Au ad-cluster of 4 atoms on Ru(0001), minimum-energy surface-parallel geometry by r2SCAN+rVV10 (remark: the program warned about an electronic state) → minimum intra-cluster Au-Au bond length 2.74 Å, shortest distance to a surface Ru atom 2.67 Å, cluster net charge from Bader analysis -0.89 e, net spin magnetisation of the cluster by Hirshfeld partitioning 0.0 Bohr magnetons, E_adh (vs. isolated cluster at its as-adsorbed geometry, positive if bound) 9.54 eV